Simulation summary

formula	symmetry	functional	superconducting critical temperature T_c from the isotropic Eliashberg equations [K]
Ti4Ga5	I4/mmm, No. 139	isotropic Eliashberg theory in r2SCAN	1.6